Calculated properties

| Compound | Symmetry | Method | Calculated least direct gap [eV] |
|---|---|---|---|
| Ba3Zn5In2O11 | F-43m | HSE06 | 3.40 |
| SrAlSiN3 | Pmc2_1 | HSE06 | 4.56 |